Simulation summary

YPdSn2 [Cmcm] by DFT-r2SCAN => theoretical density 7.91 g/cc, energy relative to competing phases 38 meV per atom, crystal binding energy relative to isolated atoms 4.38 eV atom⁻¹, electronic density of states at the Fermi level N(EF) 0.32 per eV per atom